{"formula": "Ti3Si5C8", "sg": "Pm", "case": "Al substituting for Si (site 4 of 5), 1 in 10", "xc": "r2SCAN+D3(BJ)-ATM", "net spin magnetisation per cell [μ_B]": 1, "highest spin magnetic moment among all atomic sites [μ_B]": 0.225}
{"formula": "Al2GaPSb2", "sg": "Cm, #8", "case": "neutral Sb monovacancy, supercell of 30 atoms", "xc": "HSE", "remark": "doubtful", "calculated width of the largest electronic gap close to EF [eV]": 0.685, "calculated E_gap (HOMO-LUMO) [eV]": 0.000}
{"formula": "lanthanum iron garnet (Fe5La3O12)", "case": "Ca-for-La substitution, 1/12 substitution", "xc": "GGA-PBEsol", "remark": "doubtful: the cell isn't fully relaxed", "density of states within about 0.4 eV of the Fermi energy [states/eV per atom]": 0.425, "near-EF spin polarization [%]": -88.43, "net spin magnetisation per cell [μ_B]": 69, "highest spin magnetic moment among all atomic sites [μ_B]": 3.374}
{"formula": "RhLa2", "sg": "R-3m, #166", "case": "(11-20) surface, slab thickness = 8.5 Å", "xc": "HSE", "remark": "doubtful: it includes the strain energy of another functional's geometry", "specific surface energy [J/m²]": 0.9}
{"formula": "HgSnS2", "sg": "P-3m1, #164", "xc": "rev-vdW-DF2", "remark": "without LO-TO splitting", "highest Γ-point phonon frequency [cm^-1]": 321}
{"formula": "CrGe", "case": "(10-10) film, about 12 Å thick, with Ga for the outermost Ge", "xc": "GGA-PBEsol", "vacuum work function [eV]": 4.6}
{"formula": "BiSc2SbTe6", "sg": "Pm, #6", "case": "ultrathin sheet, 2-layer stack", "xc": "HSEsol", "calculated Eg [eV]": 0.3}
{"formula": "Sn3S4Se2", "sg": "C2/m", "case": "sheet, 1 layer", "xc": "r2SCAN+D3(BJ)", "calculated Eg [eV]": 1.3}
{"formula": "Ga6NP5", "sg": "P3m1, #156", "case": "neutral P monovacancy (site 3 of 5), supercell of 48 atoms", "xc": "PBEsol+D3(BJ)", "remark": "doubtful: the moment doesn't fit the electron count, so bands are partly filled on this k-mesh", "net spin magnetisation per cell [μ_B]": 0.778, "highest spin magnetic moment among all atomic sites [μ_B]": 0.076}
{"formula": "Ni5Ru4V4", "sg": "I4/m, #87", "case": "(100) surface, slab thickness = 9.2 Å", "xc": "GGA-PBEsol", "vacuum work function [eV]": 4.3}
{"formula": "ScTe3", "sg": "Cmcm, #63", "xc": "rVV10", "ΔEf [eV atom⁻¹]": -0.6}
{"formula": "Ni2In2Bi", "sg": "P3m1", "case": "Pb substituting for Bi, 1 in 6", "xc": "GGA-PBEsol", "substitution energy [eV]": -0.1}